We ran PBEsol on bcc Cr (+1% biaxial strain in the (001) plane, other dimensions held) and found that its reflectance at 589 nm is 62.13 %, its refractive index at 589 nm is 4.365 and its refractive index at 193 nm is 1.411. Experimentally, unstrained Cr (Im-3m) has a refractive index of 3.1348 (at 633 nm).
We ran MS0 on CuAu2Sb in P4/mmm, tetragonal and found that its formation energy is 0.0 eV/atom.
When Sn6Si3C in R3m, rhombohedral is calculated with PET-MAD-S 1.6 (machine-learned potential), the elastic constant C44 is 23.24 GPa, the Poisson's ratio (Hill average) is 0.306, the Vickers hardness (empirical estimate) is 3.853 GPa, the longitudinal speed of sound in a polycrystal is 4.247 km/s, the transverse speed of sound in a polycrystal is 2.245 km/s and the elastic Debye temperature is 250.6 K.
We ran r2SCAN on CoRu3Sc2 in R-3m, rhombohedral (-1% uniaxial strain along [0001]) and found that its magnetic moment is 0.2 μB/atom.